Task: estimate the r2SCAN meta-GGA result for monoclinic Ca$_{2}$MgRuO$_{6}$ (P2$_{1}$/c, #14).
Answer: 3d-projected local density of states at the Fermi level per eV per calcium atom 0.054, 4d-projected local density of states at the Fermi level per eV per ruthenium atom 1.51 and 2p-projected local density of states at the Fermi level per eV per oxygen atom 0.39

Task: estimate the r2SCAN meta-GGA result for orthorhombic La$_{2}$EuRhPt$_{2}$Pb$_{3}$ (Amm2, #38).
Answer: 5d-projected local density of states at the Fermi level per eV per lanthanum atom 0.56, 4f-projected local density of states at the Fermi level per eV per lanthanum atom 0.073, 5d-projected local density of states at the Fermi level per eV per europium atom 0.41, 4f-projected local density of states at the Fermi level per eV per europium atom 1.56, 4d-projected local density of states at the Fermi level per eV per rhodium atom 0.43 and 5d-projected local density of states at the Fermi level per eV per platinum atom 0.16

Task: estimate the r2SCAN meta-GGA result for Hf6MoFe5 (Cmmm).
Answer: 5d-projected local density of states at the Fermi level per eV per hafnium atom 0.26, 4d-projected local density of states at the Fermi level per eV per molybdenum atom 0.83 and 3d-projected local density of states at the Fermi level per eV per iron atom 0.74

Q: What does r2SCAN meta-GGA give for orthorhombic Rh$_{2}$Pd$_{2}$Pt (Cmcm, #63)?
A: The 4d-projected local density of states at the Fermi level per eV per rhodium atom is 1.76, the 4d-projected local density of states at the Fermi level per eV per palladium atom is 1.26 and the 5d-projected local density of states at the Fermi level per eV per platinum atom is 1.11.

Task: estimate the r2SCAN meta-GGA result for SrAu4Sb (F-43m).
Answer: 4d-projected local density of states at the Fermi level per eV per strontium atom 0.19, 5d-projected local density of states at the Fermi level per eV per gold atom 0.067, 5s-projected local density of states at the Fermi level per eV per antimony atom 0.087 and 5p-projected local density of states at the Fermi level per eV per antimony atom 0.76

Task: estimate the r2SCAN meta-GGA result for orthorhombic Ti$_{6}$Fe$_{5}$Co (Cmmm, #65).
Answer: 3d-projected local density of states at the Fermi level per eV per titanium atom 0.31, 3d-projected local density of states at the Fermi level per eV per iron atom 0.29 and 3d-projected local density of states at the Fermi level per eV per cobalt atom 0.27

Task: estimate the r2SCAN meta-GGA result for hexagonal Ho$_{2}$RhSi$_{3}$ (P6$_{3}$/mmc, #194).
Answer: 5d-projected local density of states at the Fermi level per eV per holmium atom 0.33, 4d-projected local density of states at the Fermi level per eV per rhodium atom 0.27 and 3p-projected local density of states at the Fermi level per eV per silicon atom 0.15

Q: What does r2SCAN+rVV10 give for hexagonal Y$_{6}$CuBi$_{2}$ (P$\bar{6}$2m, #189)?
A: The 4d-projected local density of states at the Fermi level per eV per yttrium atom is 0.76, the 3d-projected local density of states at the Fermi level per eV per copper atom is 0.14, the 6s-projected local density of states at the Fermi level per eV per bismuth atom is 0.013 and the 6p-projected local density of states at the Fermi level per eV per bismuth atom is 0.096.

Q: What does r2SCAN+rVV10 give for monoclinic La$_{4}$BiSbTe$_{2}$ (P2/m, #10)?
A: The 5s-projected local density of states at the Fermi level per eV per tellurium atom is 0.004 and the 5p-projected local density of states at the Fermi level per eV per tellurium atom is 0.062.

Task: estimate the r2SCAN meta-GGA result for La2PdAu3Si4 (P-4m2).
Answer: 5d-projected local density of states at the Fermi level per eV per lanthanum atom 0.54, 4f-projected local density of states at the Fermi level per eV per lanthanum atom 0.11, 4d-projected local density of states at the Fermi level per eV per palladium atom 0.29, 5d-projected local density of states at the Fermi level per eV per gold atom 0.12 and 3p-projected local density of states at the Fermi level per eV per silicon atom 0.36

Task: estimate the r2SCAN+rVV10 result for monoclinic La$_{6}$Se$_{5}$ (C2/m, #12).
Answer: 5d-projected local density of states at the Fermi level per eV per lanthanum atom 0.83, 4f-projected local density of states at the Fermi level per eV per lanthanum atom 0.16 and 4p-projected local density of states at the Fermi level per eV per selenium atom 0.060

Task: estimate the r2SCAN meta-GGA result for tetragonal Zr$_{2}$AgAu (P4mm, #99).
Answer: 4d-projected local density of states at the Fermi level per eV per zirconium atom 0.66, 4d-projected local density of states at the Fermi level per eV per silver atom 0.029 and 5d-projected local density of states at the Fermi level per eV per gold atom 0.048